Simulation summary

SevenNet-0 (machine-learned potential) run on Fe2CoPt3 (P2/m) finished: mean atomic volume = 14 Å3/atom
PBEsol+D3(BJ) run on SnGe4C(100) surface (I-4m2), film thickness: 3.8 Å, termination: H finished: electron affinity χ = 3.9 eV
PET-OMat-S (machine-learned potential) run on YCo2Si2 (I4/mmm), neutral antisite Co on the Si sublattice (Co_Si), relative to the pure elements, supercell of 25 atoms finished: formation energy = 2.2 eV
SevenNet-l3i5 (machine-learned potential) run on Ca2Cu3O5 (Cmmm) (remark: without LO-TO splitting) finished: highest phonon wavenumber at q = 0 (without LO–TO splitting) = 550 1/cm
r²SCAN run on Ag3Zn6Ga2BO12 (I222) finished: mass per unit volume = 6.166 g/cm^3, average nearest-neighbor distance ⟨dNN⟩ = 1.866 angstrom, a = 4.822 angstrom, b lattice parameter = 8.236 angstrom, lattice parameter c = 14.35 angstrom, average nearest-neighbor distance around B (CN = 4) = 1.495 angstrom
HSE run on RhCo2Ni (P4mm) finished: net spin moment = 1.5 μB/atom
LDA+U run on ScNi2AsO6 (R3), Ti on the Sc site (Ti_Sc), 1/4 substitution finished: total spin moment ms of the cell = 1 μB, largest on-site spin moment = 1.649 μB
HSE06+D3(BJ) run on ordered Hf0.25Zr0.75Se1.5Te0.5 (P3m1), neutral Se self-interstitial (Se_i), calculated in a cell of 36 atoms finished: density of states within about 0.4 eV of the Fermi energy = 0.169 states/eV per atom
CHGNet 0.3.0 (machine-learned potential) run on PdFeOTe(101) surface (P4/nmm), film thickness 3.5 Å (remark: doubtful: the cells may differ in a second way, such as a distortion that only some of them made, so their differences needn't come from the stated change) finished: surface energy per unit area = 0.3 J/m^2
HISS run on InGaSb2 (Pmc21) finished: electron effective mass = 0.04 m_e [experiment: Ga0.5In0.5Sb (alloy, F-43m): electron mass = 0.039 m_e (polycrystal, 1e+18 carriers per cm³, 300 K, n-type)]
r²SCAN run on HfNiGa (P-62m) finished: density of states within about 0.2 eV of the Fermi energy = 0.272 states/eV per atom
HSEsol run on PuOBr (P4/nmm) finished: net spin moment = 1.7 μB/atom